Simulation summary

r²SCAN predicts that ScAl3P4 (space group P-43m) has a calculated minimum vertical gap between the valence and conduction bands of 2.23 eV.

Experimentally, SnTe (Fm-3m) has a formation enthalpy of -61.2 kJ/mol (NaCl structure (B1), 298 K). GGA-PBE gives rock-salt SnTe (space group Fm-3m) an E_form of -0.29 eV/atom.

r2SCAN+U predicts that Fe2PdO4 (space group I4_1/amd) has a crystallographic density D_x of 5.82 g/cc, a decomposition energy (negative if stable) of 273 meV atom⁻¹ and a total density of states (TDOS) at E_F of 0.45 per eV per atom.

r²SCAN predicts that Li9Mn2N2Cl7 (space group Immm) has an E_form of -1.57 eV/atom.